First-principles data

Tl3Cu3Ta2S8 in C2 was studied in r2SCAN+rVV10 and r2SCAN, where its frequency of the strongest IR mode equals 406 1/cm, its band strength A of the most intense IR absorption equals 472 km/mol, its ΣI_IR equals 2567 km/mol and its highest infrared-active longitudinal optical mode frequency equals 440 1/cm.
Within r2SCAN meta-GGA, LiMg(NH3)2(BH4)3 in P63/m is found to have a cV(298 K) of 2.40 kJ/(kg K).
Within r2SCAN + SOC, CuVO4 in Imma (remark: The undoped crystal's own electrons and holes change the coefficient by 10 μV/K or more up to 10¹⁹ per cm³ at 600 K and up to 10²⁰ at 900 K, and the second set's often at heavier doping and lower temperature too. Those values hang on the gap, and on giving electrons and holes the same relaxation time. r2SCAN usually makes a gap too narrow. HSE06 gives these bands a gap of 1.88 eV) is found to have a relaxation-time-normalized electrical conductivity of the undoped crystal parallel to the c axis at room temperature of 8.8e-05 ×10¹⁸ per Ω m s, a relaxation-time-normalized electrical conductivity of the undoped crystal parallel to the c axis at 600 K of 0.012 ×10¹⁸ per Ω m s and a relaxation-time-normalized electrical conductivity of the undoped crystal parallel to the c axis at 900 K of 0.077 ×10¹⁸ per Ω m s.
CB electrons in WMoSe3S in P-6m2 was studied in r2SCAN + SOC (remark: The undoped crystal's own electrons and holes change the coefficient by 10 μV/K or more up to 10¹⁸ per cm³ at 600 K and up to 10¹⁹ at 900 K, and the second set's often at heavier doping and lower temperature too. Those values hang on the gap, and on giving electrons and holes the same relaxation time. r2SCAN usually makes a gap too narrow. HSE06 gives these bands a gap of 0.79 eV), where its absolute Seebeck coefficient S(T = 600 K) at doping level N = 1e+18 cm⁻³ equals -478 μV/K, its absolute Seebeck coefficient S(T = 600 K) at doping level N = 1e+19 cm⁻³ equals -307 μV/K, its absolute Seebeck coefficient S(T = 600 K) at doping level N = 1e+20 cm⁻³ equals -118 μV/K and its absolute Seebeck coefficient S(T = 600 K) at doping level N = 1e+21 cm⁻³ equals -68 μV/K.
LuPtIn in P-62m was studied in PBEsol + SOC, where its ⟨v_F²⟩^(1/2) equals 0.38 ×10⁶ m/s, its electron–phonon coupling-weighted log-average phonon energy ħω_log equals 9.9 meV, its Allen–Dynes root-mean-square phonon frequency ω2 equals 12 meV, its product λ⟨ω²⟩ of electron-phonon coupling strength and mean-square phonon energy equals 65 meV², its phonon energy ħω where cumulative λ(ω) reaches λ/2 equals 11 meV and its highest phonon energy ħω_max equals 24 meV.
K2BaMo2O8 in R-3m was studied in r2SCAN meta-GGA (remark: has imaginary modes), where its most imaginary phonon frequency equals -39 1/cm, its frequency of the highest phonon mode equals 926 1/cm and its frequency of the uppermost LO branch as q → 0 equals 925 1/cm.
Pb3ZrTi2O9 in Cm was studied in r2SCAN meta-GGA, where its powder d_eff equals 13.6 pm/V, its maximum SHG coefficient d for parallel pump and harmonic polarizations equals 17.5 pm/V and its Miller coefficient equals 0.111 pm/V.
Hole-type charge carriers in Ba(OH)2·H2O in Pmc21 was studied in r2SCAN + SOC, where its highest power factor normalised by the relaxation time at room temperature equals 25 ×10¹⁰ W/(m K² s), its highest power factor normalised by the relaxation time at 600 K equals 39 ×10¹⁰ W/(m K² s) and its highest power factor normalised by the relaxation time at 900 K equals 40 ×10¹⁰ W/(m K² s).
BiMgO(AsO4) in P-1 was studied in r2SCAN meta-GGA, where its electron Fröhlich parameter αe equals 3.30, its polaron binding energy E_pol (electron) equals 190 meV, its m*_pol (electron) equals 2.6 m0, its Frohlich coupling strength for holes equals 3.88, its binding energy E_pol of a hole polaron equals 227 meV and its hole polaron effective mass equals 4.4 m0.
Within r2SCAN + SOC, hole-type charge carriers in Mg2TeS in R3m is found to have an absolute Seebeck coefficient S(T = 600 K) at doping level N = 1e+18 cm⁻³ of 569 μV/K, an absolute Seebeck coefficient S(T = 600 K) at doping level N = 1e+19 cm⁻³ of 371 μV/K, an absolute Seebeck coefficient S(T = 600 K) at doping level N = 1e+20 cm⁻³ of 177 μV/K and an absolute Seebeck coefficient S(T = 600 K) at doping level N = 1e+21 cm⁻³ of 43 μV/K.
Ba3Ir(CN)3 in P63/m was studied in r2SCAN meta-GGA, where its highest infrared-active longitudinal optical mode frequency equals 1763 1/cm.
Electrons in NaHgCl3 in Pnma was studied in HSE06 + SOC, where its absolute Seebeck coefficient S(T = 600 K) at doping level N = 1e+18 cm⁻³ equals -506 μV/K, its absolute Seebeck coefficient S(T = 600 K) at doping level N = 1e+19 cm⁻³ equals -310 μV/K and its absolute Seebeck coefficient S(T = 600 K) at doping level N = 1e+20 cm⁻³ equals -132 μV/K.
Within r2SCAN + SOC, YZnPO in R-3m is found to have an intrinsic carrier conc. (T = 900 K) of 1.4e+16 cm⁻³.
Na2CuScF7 in Pnma was studied in r2SCAN meta-GGA, where its Na root mean square displacement (1D RMSD) at 0 K equals 0.069 Å, its Cu root mean square displacement (1D RMSD) at 0 K equals 0.042 Å, its Sc root mean square displacement (1D RMSD) at 0 K equals 0.043 Å and its F root mean square displacement (1D RMSD) at 0 K equals 0.066 Å.
AgPb4O4Cl in P4/n was studied in r2SCAN+rVV10 and r2SCAN, where its electron Fröhlich parameter αe equals 1.59, its polaron binding energy E_pol (electron) equals 67 meV, its m*_pol (electron) equals 0.83 m0, its Frohlich coupling strength for holes equals 2.09, its binding energy E_pol of a hole polaron equals 88 meV and its hole polaron effective mass equals 1.4 m0.
Sr2Ti3O8 in C2/m was studied in r2SCAN meta-GGA (remark: without LO-TO splitting), where its highest phonon wavenumber at q = 0 (without LO–TO splitting) equals 694 1/cm.
HgZnTe2 in Cm (at 300 K) was studied in r2SCAN+rVV10, where its lattice thermal conductivity κL equals 0.99 W m⁻¹ K⁻¹, its lattice contribution to thermal conductivity in the isotopically pure limit equals 1.0 W m⁻¹ K⁻¹, its lattice thermal conductivity of a polycrystal with 100 nm grains equals 0.72 W m⁻¹ K⁻¹, its lattice contribution to the thermal diffusivity equals 0.77 mm²/s, its volumetric heat capacity at constant volume equals 1.29 MJ/(m³ K) and its heat-capacity-weighted anharmonic linewidth (% of frequency) equals 4.4.
Y3ONS2 in C2/m (at 600 K) was studied in r2SCAN meta-GGA, where its Λ_median of heat-carrying phonons equals 25 nm, its median heat-carrier speed equals 3.1 km s⁻¹ and its median phonon lifetime (heat-carrying modes) equals 7.6 ps.
Within r2SCAN+rVV10, Mg3HgSe4 in Pmn21 (at 300 K) is found to have a Λ_median of heat-carrying phonons of 49 nm, a median heat-carrier speed of 1.6 km s⁻¹ and a median phonon lifetime (heat-carrying modes) of 32 ps.
CB electrons in Zn2TiF8 in C2/m was studied in r2SCAN + SOC (remark: The electrons are so heavy that they may hop rather than move in bands, which the calculation assumes), where its absolute Seebeck coefficient S(T = 900 K) at doping level N = 1e+18 cm⁻³ equals -844 μV/K, its absolute Seebeck coefficient S(T = 900 K) at doping level N = 1e+19 cm⁻³ equals -645 μV/K, its absolute Seebeck coefficient S(T = 900 K) at doping level N = 1e+20 cm⁻³ equals -447 μV/K and its absolute Seebeck coefficient S(T = 900 K) at doping level N = 1e+21 cm⁻³ equals -248 μV/K.
Within r2SCAN meta-GGA, LaScTeO6 in P-31c (at 300 K) is found to have a Λ_median of heat-carrying phonons of 21 nm, a median heat-carrier speed of 2.7 km s⁻¹ and a median phonon lifetime (heat-carrying modes) of 8.1 ps.
Within HSE06 + SOC, Zn3In2Te6 in R3 is found to have a σ/τ (undoped, 900 K) of 0.0017 ×10¹⁸ per Ω m s.
1T-TiS2 was studied in r2SCAN and r2SCAN+rVV10, where its ion-clamped dielectric constant equals 16.1, its ionic dielectric constant ε_ion equals 91.3, its optical index n equals 4.01, its n_max − n_min equals 1.691, its normal-incidence reflectance below the band gap equals 0.361 and its electronic dipole polarizability equals 11.5 Å³ per formula unit. In experiments on it, the electronic permittivity is 13.7 (in the basal plane, infrared reflectivity) and the refractive index is 3.79 (at 589 nm, only one index listed).
Sr5Ge2N6 in C2/c was studied in r2SCAN meta-GGA, where its static relative permittivity equals 25.